{"compound": "LiCd3", "space_group": "P63/mmc", "method": "r²SCAN", "mean atomic volume [Å3/atom]": 20}
{"compound": "CaNi6Ge4", "space_group": "P-6m2", "method": "r²SCAN", "Vzz(Ca) [×10²¹ V/m²]": -1.17, "(Vxx − Vyy)/Vzz at the Ca site": 0.00, "Ca quadrupolar coupling constant CQ (absolute value) [MHz]": 1.16, "highest nuclear quadrupole resonance frequency of calcium [MHz]": 0.248}
{"compound": "Fe₄P₆ON₁₂", "space_group": "I4̄3m, No. 217", "method": "r²SCAN", "effective density of states in the valence band at 300 K [cm⁻³]": 7.4e+20, "separation of the two highest valence bands in the VBM spin channel [eV]": 0.00, "depth of the opposite-spin valence-band top below the VBM [eV]": 0.08}
{"compound": "Gd3Cu4Ge4", "space_group": "Immm", "system": "155Gd Mössbauer spectrum", "method": "r²SCAN", "site-averaged isomer shift δIS (rel. to SmPd₃ source) [mm/s]": 0.51}